Calculated properties

compound & symmetry & theory & remark & formation enthalpy [eV atom⁻¹] \\
\hline
BiH$_{2}$O$_{4}$Y & Pm, no. 6 & GGA-PBE & doubtful: it includes the strain energy of another functional's geometry & -1.87 \\
InLiO$_{6}$Sn$_{2}$ & Pmm2, no. 25 & r²SCAN & doubtful: it includes the strain energy of another functional's geometry & -1.71 \\